Calculated properties

strontium dicarbide (SrC2) [No. 15], on the lattice of BaC2
functional: DFT (PBEsol)
calculated minimum direct energy gap: 2.980 eV

BeZn3S4 [P-43m], +1.6% uniaxial strain along [001]
functional: r2SCAN meta-GGA
calculated minimum direct energy gap: 3.339 eV

SnGe5Se5Te [No. 156]
functional: r2SCAN meta-GGA
calculated minimum direct energy gap: 0.626 eV

strontium scandate (SrSc2O4) [No. 40], -0.5% biaxial strain in the (010) plane
functional: HSE06 hybrid DFT
calculated minimum direct energy gap: 5.030 eV